DFT results

- Li4SiGeO6 [Cm], -2.4% uniaxial strain along [001]: PET-OMat-S (machine-learned potential) elastic strain energy 2.090 meV per atom, axial stress under uniaxial loading (tensile positive) -2.590 GPa
- rock-salt BiSe: GFN1-xTB (tight binding) energy relative to the P-3m1 phase 150.7 meV per atom
- YAl3 [No. 225]: DFT-r2SCAN DOS within ~0.2 eV of EF 0.549 states/eV per atom
- PdNi2 [P-3m1]: PET-OMat-S (machine-learned potential) incompressibility 187 GPa